Mo in Im-3m, C interstitial at a ⟨100⟩ edge dislocation, dislocation with b = ⟨100⟩ lying along ⟨011⟩ in the (011) slip plane, defect–image distance 8.9 Å along the line / GGA-PBEsol / bulk value of the shortest C bond length 1.95 Å / Löwdin partial charge of C in bulk material -0.70 e